Computed values

| Crystal | System | Theory | Remark | IR intensity per cell with the field normal to the surface [km/mol] |
|---|---|---|---|---|
| Q³ α-cristobalite SiO2(101) surface (4.9 SiOH nm⁻²) | band of the O-H stretch of hydrogen-bonded OH bonded to Hf and Si (one mode per cell) at the reacting site after the step O-HfCl3* + H2O2 → O-HfCl2(OOH)* + HCl (earlier: HfCl4 binds at O-H and loses Cl as HCl), supercell cross-section 1.6 nm² | rev-vdW-DF2 | not checked against measurements; the product may have lower forms | 4.4 |